Calculated properties

BiBe$_{2}$I(11$\bar{2}$0) in P3m1, 10.3 Å film; HSE06+D3(BJ) (remark: doubtful: the cells may differ in a second way, such as a distortion that only some of them made, so their differences needn't come from the stated change); VBM depth below vacuum: 4.95 eV
ZnCdSeTe(11$\bar{2}$0) in R3m, 8.6 Å film; WC; VBM depth below vacuum: 5.49 eV